| Formula | Symmetry | Case | Method | Result |
|---|---|---|---|---|
| TiNbO4 | I-4m2, No. 119 | (1 0 0) slab, slab thickness = 3.9 Å | PBE | mean distance to the nearest neighbour 1.885 Å; distance between the film's outermost nuclei 2.352 Å; shortest distance between two atoms 1.807 Å |
| InAs | - | (110) film, about 9 Å thick, with N for the outermost As | PBEsol | mean distance to the nearest neighbour 2.288 Å; height between the outermost atoms 5.258 Å; distance from a replaced site to the nearest atom of the rest of the film 2.118 Å |
| In | - | (0001) film, about 14 Å thick, with Cu for the outermost In | PBE | mean distance to the nearest neighbour 2.821 Å; height between the outermost atoms 9.110 Å; distance from a replaced site to the nearest atom of the rest of the film 2.693 Å |
| ordered W0.75Mo0.25 | Cmmm, No. 65 | (0 1 0) slab, slab thickness = 6.7 Å | PBEsol | mean distance to the nearest neighbour 2.667 Å; distance between the film's outermost nuclei 4.321 Å; shortest distance between two atoms 2.662 Å |
| RuCoAl2 | P21, No. 4 | (1 0 0) slab, slab thickness = 9.3 Å | LDA | mean distance to the nearest neighbour 2.377 Å; distance between the film's outermost nuclei 8.217 Å; shortest distance between two atoms 2.359 Å |
| AuCu | P-6m2, No. 187 | (11-20) slab, slab thickness = 5.7 Å | PBE | mean distance to the nearest neighbour 2.576 Å; distance between the film's outermost nuclei 4.223 Å; shortest distance between two atoms 2.550 Å |
| ordered Ta0.5Nb0.5C | R-3m, No. 166 | (10-10) slab, slab thickness = 4.6 Å | PBE | mean distance to the nearest neighbour 2.058 Å; distance between the film's outermost nuclei 3.441 Å; shortest distance between two atoms 2.015 Å |
| ZrPtSe2Te2 | Pm | sheet, 1 layer | PBE+D3(BJ) | mean distance to the nearest neighbour 2.622 Å; height between the outermost atoms 3.517 Å; lattice constant a 3.824 Å; lattice constant b 6.353 Å |
| In2GaAs2Sb | Imm2 | (010) surface, 19.6 Å film | PBE | mean distance to the nearest neighbour 2.592 Å; distance between the film's outermost nuclei 17.77 Å; shortest distance between two atoms 2.499 Å |
| LiRuGa2 | Fm-3m, No. 225 | (1 1 0) slab, slab thickness = 10.7 Å | PBE | mean distance to the nearest neighbour 2.578 Å; distance between the film's outermost nuclei 9.006 Å; shortest distance between two atoms 2.511 Å |
| Pb2ZrTiO6 | Amm2, No. 38 | (0 1 0) slab, slab thickness = 8.0 Å | PBEsol | mean distance to the nearest neighbour 2.014 Å; distance between the film's outermost nuclei 7.724 Å; shortest distance between two atoms 1.781 Å |
| ZrN | P63/mmc, No. 194 | (10-10) slab, slab thickness = 11.0 Å | PBEsol | mean distance to the nearest neighbour 2.241 Å; distance between the film's outermost nuclei 9.481 Å; shortest distance between two atoms 2.170 Å |
| MoSeTe | R3m | sheet, 1 layer | r²SCAN+D3(BJ) | mean distance to the nearest neighbour 2.598 Å; height between the outermost atoms 3.455 Å; lattice constant a 3.420 Å |
| Nb2As3P | C2/m | (100) surface, 13.8 Å film | PBE | mean distance to the nearest neighbour 2.625 Å; distance between the film's outermost nuclei 12.19 Å; shortest distance between two atoms 2.522 Å |
| TaMo4 | R-3m, No. 166 | (0001) slab, slab thickness = 13.7 Å | PBEsol | mean distance to the nearest neighbour 2.623 Å; distance between the film's outermost nuclei 12.17 Å; shortest distance between two atoms 2.462 Å |
| InAlTe3 | R-3, No. 148 | (0001) slab, slab thickness = 19.5 Å | PBEsol | mean distance to the nearest neighbour 2.798 Å; distance between the film's outermost nuclei 16.45 Å; shortest distance between two atoms 2.766 Å |